Calculated properties

## thermal Ir ALD on Ir(111) with [Ir(hfac)(CO)2] as precursor and O2 as co-reactant, doses: 10 Pa for 2 s then 100 Pa for 10 s, with 5 s purges, hfac: hexafluoroacetylacetonate
a mean-field microkinetic model on optB88-vdW//rev-vdW-DF2 (worse than guessing on published processes) results
remark: this model missed its lab check; the model has no sink for the precursor's carbon, so any that stays limits growth; no growth of Ir, with solid IrO2 favoured; that may be false, as this functional puts deposition too far uphill
net number of Ir atoms deposited per unit area per cycle at 200 °C: 0.00 atoms/nm²